Calculated properties

SiGeS$_2$Se$_2$ (#4) was studied in r2SCAN+D3(BJ), where its V/N equals 25.6 Å³ per atom.

A (110)-oriented surface of Sn$_4$Ni$_2$Pd (#12) (11.6 Å thick film) was studied in HSE, where its calculated VBM–CBM gap equals 0.00 eV.

The (100) surface of CaZrV2O8 (I-4m2) (10.5 Å film) was studied in r2SCAN+D3(BJ)-ATM, where its electron affinity χ equals 4.83 eV.

Within LDA (VWN), ScLi$_2$SbS$_4$ (#10) is found to have an electron effective mass of 0.68 m0.

A (010)-oriented surface of dibarium silicate (#11) (5.7 Å thick film) was studied in HLE16, where its VBM depth below vacuum equals 5.64 eV.

Within GGA-PBEsol, a Li$_{Ni}$ center (site 2 of 2) in NiCoFeB$_3$ (#8) (1 out of 6) is found to have a density of states within about 0.4 eV of the Fermi energy of 0.482 states/eV per atom, a spin polarization near E$_F$ of -4.07 %, a net μ$_{spin}$ per cell of 3.39 Bohr magnetons and a highest spin magnetic moment among all atomic sites of 0.723 Bohr magnetons.

A P$_{Se}$ center in Sb$_2$Se$_2$Te (#166) (1 out of 14) was studied in HSE06+D3(BJ), where its calculated energy gap between occupied and unoccupied states equals 0.000 eV.

Si$_3$CO$_8$ (#5) was studied in SevenNet-0 (machine-learned potential), where its polycrystalline shear wave velocity equals 3.381 km/s and its θ$_D$ from elastic constants equals 461.4 K.

Within MS-B86bl, Al replacing Bi in Y₂BiO₂ (I4/mmm, No. 139) (1 out of 5) is found to have a density of states within about 0.4 eV of the Fermi energy of 0.225 states/eV per atom.

AuSc$_4$SeS$_2$ (#10) was studied in mBEEF, where its density of states within about 0.4 eV of the Fermi energy equals 0.545 states/eV per atom.

A neutral H$_{i}$ center in Al$_4$Au$_8$Y (#12) (calculated in a cell of 26 atoms) was studied in GGA-PBEsol, where its density of states within about 0.4 eV of the Fermi energy equals 0.321 states/eV per atom.

A (010)-oriented surface of Nb$_3$B$_4$ (#71) (6.6 Å thick film) was studied in GGA-PBEsol, where its surface energy equals 4.01 J/m2.

A Sb$_{Si}$ center in chalcopyrite zinc silicon diphosphide (1 out of 8) was studied in PET-MAD-S 1.6 (machine-learned potential), where its ΔE$_{sub}$ equals 1.78 eV.

Within GGA-PBEsol, Al$_8$Mo$_3$ (#12) is found to have a density of states within about 0.4 eV of the Fermi energy of 0.200 states/eV per atom.

Within HSE, a (010)-oriented surface of HfCu$_2$S$_3$ (#11) (3.6 Å thick film) is found to have a surface energy of 0.30 J/m2.

Within OFR2, SrS$_6$ (#15) is found to have a formation enthalpy of -0.60 eV/atom.